First-principles data

| crystal | space group | theory | result |
|---|---|---|---|
| Al1 B5 N6 | R32 | PBE+D3(BJ) | cell parameter a 4.527 Å; lattice parameter c 19.28 Å; volumetric mass density 2.402 g/cm³; ⟨d$_{NN}$⟩ 1.487 Å |
| Na2SrSnO4 | P-6m2 | DFT (PBE) | cell parameter a 4.039 Å; lattice parameter c 9.371 Å; volumetric mass density 3.967 g/cm³; ⟨d$_{NN}$⟩ 2.190 Å; smallest first-neighbour distance of tin 1.955 Å; longest center-to-vertex distance in the Sn coordination polyhedron 1.955 Å |